DFT results

* Sn(100) (I4$_{1}$/amd) on top of Si$_{2}$N$_{2}$O(100) (Cmc2$_{1}$): r2SCAN+rVV10 interface dipole Δ -1.04 eV
* vertical Bi$_{2}$Te$_{2}$Se/PtO$_{2}$ heterostructure of monolayers: r2SCAN+rVV10 interface dipole Δ -0.308 eV
* CoSi$_{2}$(111) (Fm$\bar{3}$m) on top of Si(111) (Fd$\bar{3}$m): r2SCAN+rVV10 interface dipole Δ 0.49 eV
* Ta$_{2}$B(211) (I4/mcm) on top of SiO$_{2}$(01$\bar{1}$1) (P3$_{2}$21): r2SCAN+rVV10 interface dipole Δ 0.46 eV
* I41md NbAs(001) on P42/nmc ZrO2(001): r2SCAN+rVV10 interface dipole Δ 0.01 eV
* PtSb(10$\bar{1}$0) (P6$_{3}$/mmc) on top of SrTa$_{4}$O$_{11}$(11$\bar{2}$0) (P6$_{3}$22): r2SCAN+rVV10 interface dipole Δ 0.05 eV
* TaIr$_{3}$(100) (Pm$\bar{3}$m) on top of Cu$_{3}$TaS$_{4}$(100) (P$\bar{4}$3m): r2SCAN+rVV10 interface dipole Δ -0.05 eV
* GaAsO$_{4}$(0001) (P3$_{1}$21) on top of Nd$_{2}$O$_{3}$(0001) (P$\bar{3}$m1): r2SCAN+rVV10 interface dipole Δ 0.75 eV
* InN(0001)A (P6$_{3}$mc) on top of BiPO$_{4}$(0001) (P3$_{1}$21): r2SCAN+rVV10 interface dipole Δ -1.17 eV
* TbMg(110) (Pm$\bar{3}$m) on top of BaCu$_{2}$Se$_{2}$(001) (Pnma): r2SCAN+rVV10 interface dipole Δ -0.55 eV
* Co$_{2}$AlSi$_{2}$(01$\bar{1}$1) (P$\bar{3}$m1) on top of Ba$_{2}$In$_{2}$O$_{5}$(100) (Ima2): r2SCAN+rVV10 interface dipole Δ 0.07 eV
* vertical Cu$_{2}$WS$_{4}$/Bi$_{2}$Se$_{3}$ heterostructure of monolayers: r2SCAN+rVV10 interface dipole Δ -0.026 eV
* vertical HfSe$_{3}$/BiOBr heterostructure of monolayers: r2SCAN+rVV10 interface dipole Δ 0.007 eV
* I-4 Cu2ZnGeTe4(001) on F-43m AlP(100): r2SCAN+rVV10 interface dipole Δ 0.00 eV
* NbAs(001) (I4$_{1}$md) on top of GeTe(11$\bar{2}$0) (R3m): r2SCAN+rVV10 interface dipole Δ -0.28 eV
* P4mm BaTiO3(100) on C2/m Y2Si2O7(110): r2SCAN+rVV10 interface dipole Δ 0.33 eV